Crystal & Case & Functional & Remark & Result \\
\hline
O vacancy near the interface of a-HfO$_{2}$ on ML WSe$_{2}$ & 6.3 Å from interface 1 in a-HfO$_{2}$, coordinated by 3 Hf & r²SCAN+rVV10 & one site in one model; one charge is only metastable; the glass itself may hold the carrier; a nearby site is lower; a lower state of another sort isn't counted; includes a wider rearrangement of the stack; not converged with the cell's size; a lower structure may be missing; the same calculation in HSE06 missed its lab check & transition level above valence band of monolayer WSe2 (+2/+1) 1.76 eV; transition level above valence band of monolayer WSe2 (+2/0) 1.82 eV \\
H at an N vacancy near the interface of hexagonal BN with monolayer WSe$_{2}$ & 1.9 Å into the h-BN from interface 1 & HSE06+D3(BJ) & one site in one model; one charge is only metastable; includes a wider rearrangement of the stack; its depth differs with its charge; this method missed its lab check & transition level above valence band of monolayer WSe2 (+2/0) -0.28 eV; transition level above valence band of monolayer WSe2 (+1/0) -0.64 eV \\
O vacancy near the interface of a-Al$_{2}$O$_{3}$ on ML WSe$_{2}$ & 5.5 Å from interface 2 in a-Al$_{2}$O$_{3}$, coordinated by 3 Al & TASK & one site in one model; a metastable level in HSE06; includes a wider rearrangement of the stack; an unsure charge correction; a lower structure may be missing; the same calculation in HSE06 missed its lab check & transition level above valence band of monolayer WSe2 (+2/+1) 1.37 eV \\